We ran TASK on amorphous Ga-Sn-Zn-O (Ga:Sn:Zn = 1:2:4) (remark: a learned potential made the glass; this method's gaps are too narrow, to judge by measurements; larger cells give narrower gaps) and found that its computed gap with tail states is 2.18 eV.